SiH2Cl2(a) → SiH2Cl(a) + Cl(a) on Si-terminated Mo3Si(110) predosed to a coverage of 17.7 Mo atoms/nm², 1.35 nm² cell | harmonic transition-state theory on r²SCAN+rVV10//rev-vdW-DF2 (remark: the same calculation in rev-vdW-DF2 missed its lab check on clean surfaces' barriers; an adsorbed state may be short-lived; it may split as it lands; may be too fast, as any rise to the separated fragments isn't counted; a reactant or product has no intact minimum; further bonds break past the saddle) | log10 of the forward rate coefficient in s⁻¹ at 200 °C 12.2 | log10 of the forward rate coefficient in s⁻¹ at 300 °C 12.3 | log10 of the forward rate coefficient in s⁻¹ at 400 °C 12.4
diamond(111), with one H on each top C atom, after adsorbing 13.7 H per nm², removal of one surface atom as CH4(g), 0.88 nm² cell | r²SCAN+rVV10 (remark: not checked against measurements; a rebuilt layer, which a real surface needn't reach; an upper bound) | E_removal (easiest site found, any ligands from the surface) 4.08 eV
formation of Sn(SiClF2)Cl from SnCl2 and SiF2 via gas-phase insertion | ωB97M-V//ωB97X-D3(BJ) | H(products) − H(reactants) at 298 K -82.6 kJ mol⁻¹ | Gibbs free energy change for the reaction at 100 °C and 1 bar -23.9 kJ mol⁻¹ | Gibbs free energy change for the reaction at 200 °C and 1 bar -7.3 kJ mol⁻¹ | Gibbs free energy change for the reaction at 300 °C and 1 bar 9.2 kJ mol⁻¹ | Gibbs free energy change for the reaction at 400 °C and 1 bar 25.7 kJ mol⁻¹
Si2H6/NbSi2(10-12) (Si termination, N(CH3)2 precoverage 3.9 nm⁻²), 1.53 nm² cell | rev-vdW-DF2 (remark: this method missed its lab check on clean surfaces; the layer rearranges into a higher form than its reference, and a lower one may exist; an adsorbed state may be short-lived; it may split as it lands) | E_ads − E_ads(clean surface), positive if weaker 0.65 eV
hydroxylated α-Al2O3(0001), with 15.3 bridging OH per nm², reaction O-H* + O-Al(iBu)2* → (O)2Al(iBu)* + isobutane (later ligand exchange; following O-H* + Al(iBu)3 → O-Al(iBu)2* + isobutane; the grafted Al is bonded to one O and one OH of the surface), 1.37 nm² cell | r²SCAN+rVV10 (remark: charges from the smooth valence density) | Bader charge on the reacting O atom in the transition state -1.54 e | Bader charge on the reacting H atom in the transition state 0.37 e | Bader charge on the reacting Al atom in the transition state 2.39 e | Bader charge on the reacting C atom in the transition state -0.51 e
uncovered (0001) face of cobalt, B atom (in BH2; bonded to 2 H, and to 3 Co of the surface) of the adsorbed product of the step BH3 → BH2* + H*, coverage 1.19 per nm² | r²SCAN on r²SCAN+rVV10 geometries (remark: the product may have lower forms) | ground-state Bader charge of B 0.81 e | B Bader charge (core-hole state, incl. hole charge) -0.61 e | number of electrons gained by the adsorbate on core-hole formation from Bader analysis, which overestimates the charge transfer 1.32
amorphous indium gallium zinc oxide with an atomic ratio of In:Ga:Zn = 2:1:1, O atom (bonded to 3 In and 1 Zn at 1.99 to 2.31 Å), defect-free, quenched sample 8 | r2SCAN (remark: such values missed their lab check; a learned potential made the glass) | ¹⁷O quadrupole coupling C_Q (eQV_zz/h) -3.10 MHz | quadrupole asymmetry parameter η 0.82
4H-SiC (space group P6_3mc, hexagonal), complex of vanadium substituting for silicon and a silicon vacancy, 4H polytype, charge -1, spin 1, on the hexagonal site of Si and the quasi-cubic site of Si, about Cs symmetry, nucleus: Si with 4 C at 1.84 to 1.90 Å, 1.84 Å from the atom with the most spin | HSE06 (remark: the isotropic part lacks core polarization) | smallest-magnitude principal value of the ²⁹Si hyperfine tensor 13.5 MHz | ²⁹Si hyperfine parameter A2 (principal values ordered by magnitude) 13.5 MHz | largest-magnitude principal component of A(²⁹Si) 14.0 MHz
InP, complex of beryllium substituting for indium and a phosphorus antisite on the indium site, charge -1, Cs symmetry, atom: the defect's Be, with 4 P as neighbours | r2SCAN (remark: further local modes may be missing; the cell may be too small) | Einstein frequency along the stiffest axis (all other atoms fixed) 437 1/cm | second-highest vibrational wavenumber from the single-atom partial Hessian (all other atoms frozen) 425 1/cm | Einstein wavenumber along the softest principal axis (all other atoms fixed) 422 1/cm
4-atom Sb nanocluster on a bare rutile TiO2(110) support, lowest form found, unreacted with the surface | rev-vdW-DF2 (remark: the same calculation in r2SCAN+rVV10 missed its lab check; depends on the slab's thickness) | per-atom dissociation energy of the supported cluster into isolated adatoms 1.02 eV | E_detach (one atom to an isolated adatom) 1.21 eV | Eb/n relative to isolated gas-phase atoms (positive = bound) 2.60 eV | reaction energy for dissociation into adsorbed fragments of 2 and 2 atoms 1.87 eV
Ti (space group P63/mmc), free-standing 0.47 nm diameter [2-1-10] nanowire, 3 atoms per repeat | PBEsol on rescaled r²SCAN geometries (remark: this method missed its lab check on elements' work functions) | work function 3.69 eV
bare hexagonal La2O3(0001) surface, surface O atom (bonded to 3 La, and to Si of the adsorbate; 0.5 Å above the adsorbate-free surface's top heavy atom) beside reacted SiHMe3 (split into C3H9Si (on O) and H (on La)), coverage 0.83 per nm² | r²SCAN+rVV10 (remark: other products may be lower) | shortest O-La bond distance 2.43 Å | O-La bond length (max) 2.61 Å | interatomic distance of the O-Si bond (substrate to adsorbate) 1.65 Å
H2O* dissociation to OH* and H* on Rh(211) with 1.7 preadsorbed methylcyclopentadienyl groups per nm², 1.78 nm² cell | harmonic transition-state theory on rev-vdW-DF2 (remark: this method missed its lab check on clean surfaces' barriers; the layer has a lower arrangement that the search missed; counts from the reactant's rearranged layer) | log10 of the reverse rate constant in s⁻¹ at 300 °C, per site at unit coverages 2.2
unpassivated Pt(111) surface, reaction MoCl5 → MoCl4* + Cl* (dissociative adsorption), 1.07 nm² cell | RPBE//r²SCAN+rVV10 (remark: not checked against measurements; its electronic state is in doubt) | adsorption energy before reaction (negative if bound) -0.42 eV | energy of the product relative to the separated reactants -0.41 eV
otherwise bare Ge(001)-2×1 with one P atom paired with the first atom in its dimer, reaction Cl* + H* → HCl(g) (recombinative desorption) at neighbouring atoms of two dimers in one row (Ge-Cl and Ge-H), 2.56 nm² cell | transition-state theory on HSE06-D3(BJ)//r²SCAN+rVV10 (remark: r2SCAN+rVV10 missed its lab check on barriers; the products lie above the transition state) | log10 of the rate constant in s⁻¹ at 300 °C -3.7 | log10 of the rate constant in s⁻¹ at 400 °C -1.1 | log10 of the rate constant in s⁻¹ at 500 °C 0.8
gaseous Cu(hfac)2, name: bis(hexafluoroacetylacetonato)copper | ωB97M-V//ωB97X-D3(BJ) (remark: a ground state's spin is unsure) | energy change of the cation on relaxation from the neutral geometry -0.43 eV